DFT results

With HSE06 ΔSCF on r2SCAN+rVV10 geometries, we obtain for a C atom (bonded to 3 H and C; 2.3 Å above the adsorbate-free surface's top heavy atom) of intact adsorbed Hf(NEtMe)4 on OH-terminated amorphous Al2O3 (7.2 OH nm⁻²) (at a coverage of 0.45/nm²) (remark: not checked against measurements; one small patch, and a learned potential made the glass; the surface is metastable, as it has a lower form; at best metastable, as a reacted form is lower) a carbon 1s core-electron binding energy shift (ΔCEBE) from the C site with 3 H and one C as bonded neighbours in an isolated TEMAH molecule of -0.47 eV.
With r2SCAN ΔSCF on r2SCAN+rVV10 geometries, we obtain for a C atom (bonded to 3 H and C; one of 2 alike) of intact adsorbed acetylacetone (enol) on bare (100)-oriented copper surface (at a coverage of 0.99/nm²) (remark: not checked against measurements) a core-level C 1s binding-energy shift (relative to C bonded to 3 H and C in gaseous Hacac, a mean over 2 such atoms, after adding the adsorbate-free surface's work function) of -1.81 eV, an initial-state part of the C 1s shift (relative to C bonded to 3 H and C in gaseous Hacac, a mean over 2 such atoms, after adding the adsorbate-free surface's work function) of 0.63 eV and a final-state (screening) part of the C 1s shift (relative to C bonded to 3 H and C in gaseous Hacac, a mean over 2 such atoms, after adding the adsorbate-free surface's work function) of -2.44 eV.
Calculations on a C atom (in C4H10N; bonded to 3 H and C; one of 2 alike) of the adsorbed product of the step SiH2(NEt2)2 → SiH2(NEt2)* + NEt2* on clean m-HfO2(-111) (at a coverage of 0.76/nm²) with HSE06 ΔSCF on r2SCAN+rVV10 geometries (remark: not checked against measurements; the product may have lower forms) yield a C 1s XPS binding-energy shift relative to C bonded to 3 H and C in gaseous bis(diethylamino)silane (BDEAS) of -0.75 eV.
Calculations on a C atom (in C2H5O; bonded to 3 H and C) of reacted EtOH (split into C2H5O (on Y) and H (on O)) on OH-terminated bixbyite Y2O3(111) with a bridging OH density of 3.1 nm⁻² (at a coverage of 0.52/nm²) with r2SCAN ΔSCF on r2SCAN+rVV10 geometries (remark: not checked against measurements; other products may be lower) yield a C 1s chemical shift relative to C bonded to 3 H and C in gas-phase EtOH of -1.69 eV, an initial-state part of the C 1s shift (relative to C bonded to 3 H and C in gaseous EtOH) of -0.14 eV and a final-state (screening) part of the C 1s shift (relative to C bonded to 3 H and C in gaseous EtOH) of -1.55 eV.
Calculations on a C atom (in C5H9O2; bonded to 3 H and C; one of 3 alike) of reacted tBuCOOH (split into C5H9O2 (on Si) and H (on O)) on amorphous SiO2 after drying, with 1.4 free OH/nm² and exposed, strained Si centers (at a coverage of 0.69/nm²) with HSE06 ΔSCF on r2SCAN+rVV10 geometries (remark: not checked against measurements; one small patch, and a learned potential made the glass; the surface is metastable, as it has a lower form; other products may be lower) yield a core-level C 1s binding-energy shift (relative to C bonded to 3 H and C in gaseous tBuCOOH, a mean over 3 such atoms) of 0.11 eV.
With PBEsol ΔSCF on r2SCAN+rVV10 geometries, we obtain for a C atom (in C5H13AlO; bonded to H, O and 2 C) of reacted AlMe2(OiPr) (turned into C5H14AlO2 (with OH from the slab, on Si)) on Si0.5Ge0.5(100), with OH on each dimer's Si and H on its Ge, on alternate sides of the row (coverage 0.82 per nm²) (remark: not checked against measurements; one random arrangement of the alloy; other products may be lower; less sure, as electrons probably drifted into a level that the hole pulls down) a ΔBE(C 1s) vs. C bonded to H, O and 2 C in AlMe2(OiPr)(g) of -0.99 eV.
Calculations on a C atom (in C2H6In; bonded to 3 H and In; one of 2 alike) of the adsorbed product of the step N-H* + InMe3 → N-InMe2* + CH4 on fully NH-covered TiN(111), with NH on the N sites that continue the bulk lattice (at a coverage of 1.08/nm²) with PBEsol ΔSCF on r2SCAN+rVV10 geometries (remark: not checked against measurements; an idealized termination; the product may have lower forms; the hole is probably overscreened in this small cell) yield an EB(C 1s) + Φ(adsorbate-free surface) − EB(C 1s, C bonded to 3 H and In in gas-phase InMe3) of -2.35 eV.
With r2SCAN ΔSCF on r2SCAN+rVV10 geometries, we obtain for a C atom (bonded to 3 H and O) of intact adsorbed MeOH on F- and NH-terminated amorphous Si3N4 (4.3 and 4.3 per nm², respectively) (at a coverage of 0.86/nm²) (remark: not checked against measurements; one small patch, and a learned potential made the glass; the surface is metastable, as it has a lower form) a C 1s binding energy shift relative to C bonded to 3 H and O in gas-phase methanol of -0.32 eV, an initial-state part of the C 1s shift (relative to C bonded to 3 H and O in gaseous MeOH) of 1.09 eV and a final-state (screening) part of the C 1s shift (relative to C bonded to 3 H and O in gaseous MeOH) of -1.41 eV.
With PBEsol ΔSCF on r2SCAN+rVV10 geometries, we obtain for a C atom (in C6H18HfN3; bonded to 3 H and N; one of 6 alike) of the adsorbed product of the step O-H* + Hf(NMe2)4 → O-Hf(NMe2)3* + HNMe2 on hydroxylated wurtzite ZnO(10-10) with 3.0 terminal OH, 3.0 bridging OH and 3.0 H2O per nm² (at a coverage of 0.75/nm²) (remark: not checked against measurements; the product may have lower forms) a carbon 1s core-electron binding-energy shift relative to C bonded to 3 H and N in gaseous Hf(NMe2)4, averaged over 8 such atoms of -1.05 eV.
With PBEsol ΔSCF on r2SCAN+rVV10 geometries, we obtain for a C atom (in C4H12NSi; bonded to 2 H, N and C; one of 2 alike) of the adsorbed product of the step O-H* + SiH2(NEt2)2 → O-SiH2(NEt2)* + HNEt2 on (2×1)-reconstructed Si(100) surface with one Si–OH and one Si–H per dimer, all Si–OH on the same side of the row (at a coverage of 0.85/nm²) (remark: not checked against measurements; the surface is metastable, as it has a lower form; the product may have lower forms) a ΔBE C 1s vs. C bonded to 2 H, N and C in SiH2(NEt2)2(g) of -0.61 eV.
With r2SCAN ΔSCF on r2SCAN+rVV10 geometries, we obtain for a C atom (in C5H5; bonded to H and 2 C, and to Ti of the surface; one of 5 alike) of reacted TiCp(NMe2)3 (split into C6H18N3Ti (on Si and Ti) and C5H5 (on Ti)) on bare, unpassivated (001) surface of the C54 polymorph of TiSi2 (at a coverage of 0.64/nm²) (remark: not checked against measurements; the thin slab distorts; the surface is metastable, as it has a lower form; other products may be lower) a core-level C 1s binding-energy shift (relative to C bonded to H, 2 C and Ti in gaseous TiCp(NMe2)3, after adding the adsorbate-free surface's work function) of -1.52 eV, an initial-state part of the C 1s shift (relative to C bonded to H, 2 C and Ti in gaseous TiCp(NMe2)3, after adding the adsorbate-free surface's work function) of 0.67 eV and a final-state (screening) part of the C 1s shift (relative to C bonded to H, 2 C and Ti in gaseous TiCp(NMe2)3, after adding the adsorbate-free surface's work function) of -2.19 eV.
Calculations on a C atom (bonded to H and 2 C; one of 5 alike) of intact adsorbed aniline on clean (10-10)-oriented GaN surface (at a coverage of 1.01/nm²) with HSE06 ΔSCF on r2SCAN+rVV10 geometries (remark: not checked against measurements) yield a C 1s BE shift vs. C bound to H and 2 C in aniline vapor, averaged over 5 such atoms of 0.32 eV.